First-principles data

- magnesium oxide, O self-interstitial, charge -1, spin 1/2, about D3d symmetry, nucleus: Mg with 6 O at 2.11 to 2.17 Å, 2.63 Å from the atom with the most spin, mean of 2 alike: DD-PBE0 on HSE06 geometries (remark: this charge is never the stable one) C_Q(²⁵Mg) 2.49 MHz, net spin within the atom's Voronoi cell 0.003 electrons